Simulation summary

According to DFT (PBE), the (100) ordered In0.6Al0.4As0.4Sb0.6 surface (No. 44) (4.4 Å film) has a CBM depth below vacuum of 3.89 eV. According to LAK, the (11-20) ordered AlP0.5Sb0.5 surface (No. 160) (16.6 Å film) has a CBM depth below vacuum of 4.00 eV.